Computed values

1. rutile SnO2 (P42/mnm), interstitial O, charge +1, spin 1/2, about C1 symmetry, nucleus: Sn with 6 O at 2.04 to 2.09 Å, 3.41 Å from the atom with the most spin: DFT-HSE06 (remark: the isotropic part lacks core polarization) principal ¹¹⁹Sn hyperfine coupling constant of smallest magnitude -4.34 MHz, intermediate-magnitude principal value of the ¹¹⁹Sn hyperfine tensor -4.52 MHz, A(¹¹⁹Sn) principal value (largest in magnitude) -6.53 MHz